Task: estimate the Stillinger-Weber (force field) result for Zn6Hg2S7Se [P3m1] (-1% (11-20) biaxial strain).
Answer: strain-induced change in total energy 1.747 meV per atom and average in-plane normal stress (+ tensile, − compressive) -1.318 GPa

Q: What does PET-OMat-S+D3(BJ) (machine-learned potential) give for SrScGeH [P-6m2]?
A: The Hill-averaged shear modulus GH is 29.81 GPa, the Hill-averaged Young's modulus is 75.56 GPa, the Voigt-Reuss-Hill Poisson ratio ν_VRH is 0.267, the longitudinal sound speed in the polycrystalline material is 4.708 km/s, the S-wave velocity of the polycrystalline material is 2.654 km/s and the Debye temperature from elastic constants is 322.6 K.

Q: What does r²SCAN give for Ir2CoSi6 [P-3m1] (uniaxially strained by +2% along [1-100])?
A: The density of states N(E) averaged over approximately EF ± 0.2 eV is 0.320 states/eV per atom.

Q: What does PBE+D3(BJ) give for PbLi2GeS4 [I-4]?
A: The electron band mass is 0.93 mₑ.